At the B2GP-PLYP-D3(BJ)//ωB97X-D3(BJ) level, the gas-phase dissociative electron attachment e⁻ + Ti(NH2) → Ti⁻ + NH2 (remark: not checked against measurements) shows a thermochemical threshold energy at 0 K of 3.34 eV.